Computed values

the gas-phase reaction ZnCl(NHEt) → ZnHCl + HN=CHMe was studied in ωB97M-V//PBE0-D3(BJ) (remark: not checked against measurements), where its one-step enthalpic barrier at 298 K equals 171.5 kJ/mol, its Gibbs free energy of activation at 298 K and 1 bar (one step) equals 175 kJ/mol, its Gibbs free energy of activation at 500 K and 1 bar (one step) equals 177 kJ/mol and its Gibbs free energy of activation at 700 K and 1 bar (one step) equals 178 kJ/mol.